crystal  symmetry  case  functional  remark  largest spin moment on one atom [μB]
X1-gadolinium orthosilicate  -  -  r2SCAN  -  6.756
CaSrRb2As2  No. 115  Si_As center, substituted fraction x = 1/8  PBEsol  doubtful: differences from other cells or methods may come from unequal k-meshes, smearings or other settings  0.443
AgNiO2  C2/m  (100) surface, 5.2 Å film  r2SCAN  -  0.828
MoMgF6  No. 12  -  r2SCAN+D3(BJ)  -  1.261
MnUBa2S5O  No. 107  -  HSE06  -  4.330
NiBa2N2  No. 139  -  r2SCAN  -  1.083
KCrS2 (potassium chromium disulfide)  No. 164  (10-10) surface, 12.4 Å thick film  PBEsol  -  2.727
NbVO4(001) surface  No. 88  5.1 Å thick film  PBEsol  -  1.327
VK2Br6  -  (111)-oriented slab, ~12 Å thick, indexed on the ordered crystal's axes, outermost K replaced by Rb  HSE06  -  1.063
Ca2MnO4 (dicalcium manganate)  -  (010)-oriented slab, roughly 14 angstroms thick, using the ordered phase's crystallographic axes  r2SCAN  -  2.695
Sn2V2S5Se3  No. 6  -  HSE06+D3(BJ)  -  1.405
Sn3VS8  No. 166  -  HSE06  -  1.106